Ba2SbNbO6 in Amm2 by PBE => reciprocal of the direction-averaged inverse hole effective mass 0.460 mₑ
1T-TiSe2 in P-3m1, at 6 GPa by LDA => lowest Γ-point phonon frequency excluding acoustic modes (imaginary reported as negative) 152.6 cm-1
ordered Hf0.25Ti0.75O2 in P2/m, -2.4% isotropic strain within the (001) plane by PET-MAD-S 1.6 (machine-learned potential) => mean atomic volume 10.7 Å3/atom
ScPS4 in I-4 by PET-OMAD-S (machine-learned potential) (remark: doubtful: it relaxed to a cell whose proportions differ from the given one's by over 8%) => lowest Γ-point phonon frequency excluding acoustic modes (imaginary reported as negative) 96.92 cm-1
InP by PBEsol+D3(BJ) (remark: doubtful) => static dielectric constant 14.1 [experiment: static permittivity 12.1 (298 K, at 1 MHz)]
CsCaI2Br in Pmmm, +1% isotropic strain within the (001) plane by PBEsol => longest Br bond length in the first coordination shell 2.802 Å, lattice strain perpendicular to the (001) planes -0.607 %
ordered GaP0.25As0.5Sb0.25 in Cm by PBE => mean atomic volume 25.0 Å3/atom
CuSn2SbF8 in P4mm by HSE06 => calculated bandgap 3.70 eV
TaCl2I2 in Immm, [010]–[100] shear strain: +2.25% by r²SCAN+D3(BJ) => mean distance to the closest neighbouring atom 2.521 Å, shortest I nearest-neighbour distance 2.753 Å, longest I bond length in the first coordination shell 2.901 Å
Y2ScTiO6 in I4/m by MACE-MPA-0 (machine-learned potential) => ΔHf -3.39 eV per atom
Ni3Ag3Sn2 in Pm by PBEsol => length of lattice vector a 5.380 Å, lattice parameter b 4.254 Å, unit cell dimension c 5.431 Å, ρ 10.01 g/cc, mean distance to the closest neighbouring atom 2.597 Å, cell angle beta (conventional cell) 100.4 °
MgCdZn4O6 in P2/m, +0.8% biaxial strain in the (001) plane by r2SCAN => me* 0.21 mₑ